[DD-r2SCANH with spin-orbit coupling] BaB4O7 (C2): calculated energy gap = 10.33 eV
[r2SCAN+rVV10] Ba2VSb2 (Ibam): calculated energy gap = 0.00 eV
[DFT (r2SCAN)] triclinic Li7Cd4Al2P7 (No. 1): calculated energy gap = 1.78 eV
[DD-r2SCANH with spin-orbit coupling] Rb2CuInCl6 (Fm-3m): calculated energy gap = 1.77 eV
[DFT (r2SCAN)] tetragonal Ca3Al2B14 (No. 139), spin-unpolarized: calculated energy gap = 0.00 eV
[DFT (r2SCAN)] tetragonal CrO (chromous oxide) (No. 139): calculated energy gap = 0.00 eV
[r2SCANh] triclinic Hg2Mo2O7 (No. 2): calculated energy gap = 3.21 eV
[hybrid DFT (HSE06)] O3-NaScO2 (No. 166): calculated energy gap = 5.83 eV
[DFT-PBE] monoclinic CsSbCl6 (caesium hexachloroantimonate) (No. 15), spin-unpolarized: calculated energy gap = 1.92 eV